Calculated properties

We ran HSE06-D3(BJ)//r²SCAN+rVV10 on the etch step (*O)3Si(SH) + HCl(g) → (*O)2SiCl(SH) + *OH (HCl breaking the Si-O back bond) on α-cristobalite SiO₂ cut along the (101) plane and hydroxylated to 4.9 Q³ Si–OH groups per nm² (periodic slab with a lateral area of 1.63 nm²) (remark: not checked against measurements) and found that its adsorption energy before reaction (negative if bound) is -0.44 eV, its reaction energy (from the separated reactants to the product) is 0.93 eV and its reaction energy (from the separated reactants to the product, at the best site found) is 0.08 eV.